First-principles data

compound  space group  method  result
Os7Cr3C2  No. 187  r2SCAN  heat of formation 0.06 eV/atom
Al5AuRb2Sb6  No. 115  r2SCAN  heat of formation -0.28 eV/atom
AuSi2P3  Cmc21  HSEsol  heat of formation -0.19 eV/atom
Nb5Sr2O9  No. 123  r2SCAN, with independent particles  k_film(248 nm) 1.00; index of refraction of the film at 248 nm 2.33